Computed values

At the r2SCAN on HSE06 geometries level, an osmium substitutional on gallium in InGaZnO4 (P2/m) (Ga and Zn ordered in rows, charge +2, spin 1/2, about Cs symmetry, nucleus: In with 6 O at 2.15 to 2.28 Å, 3.72 Å from the atom with the most spin) (remark: the isotropic part lacks core polarization) shows an isotropic hyperfine coupling constant a_iso for ¹¹⁵In of -5.79 MHz and an axial hyperfine parameter b for indium-115 (with A∥ = a + 2b) of -0.10 MHz.
At the r2SCAN on HSE06 geometries level, an iron substitutional on indium in bixbyite In2O3 (Ia-3) (charge 0, spin 5/2, on the In site with 6 O at a mean 2.19 Å, about C2 symmetry, nucleus: In with 6 O at 2.12 to 2.24 Å, 3.35 Å from the atom with the most spin, mean of 2 alike) (remark: the isotropic part lacks core polarization) shows an isotropic hyperfine coupling constant a_iso for ¹¹⁵In of -1.00 MHz and an axial hyperfine parameter b for indium-115 (with A∥ = a + 2b) of 0.45 MHz.